FeLiBr4 (space group Cmmm) was studied in HSE, where its net magnetic moment μ equals 0.00 Bohr magnetons per atom.
Within HSE, ScSbCr2O6 (space group R3) (remark: not the ground state) is found to have a net magnetic moment μ of 0.60 Bohr magnetons per atom.
Within vdW-DF-cx, MnScGe (space group P-62m) is found to have a net magnetic moment μ of 0.87 Bohr magnetons per atom.
Ni4PdMn (space group F-43m) was studied in PBEsol+SOC, where its net magnetic moment μ equals 0.87 Bohr magnetons per atom.
Sn2Mn2Sr (space group I4/mmm) was studied in r²SCAN, where its net magnetic moment μ equals 0.00 Bohr magnetons per atom.
CoZn3N (space group P4/mmm) (ε_[001] = +1%, uniaxial) was studied in LDA, where its net magnetic moment μ equals 0.10 Bohr magnetons per atom.
Within LDA, Mo2VTiO6 (space group R3) (remark: doubtful) is found to have a net magnetic moment μ of 0.10 Bohr magnetons per atom.
NiAuCo (space group I4mm) was studied in GGA-PBEsol, where its net magnetic moment μ equals 0.80 Bohr magnetons per atom.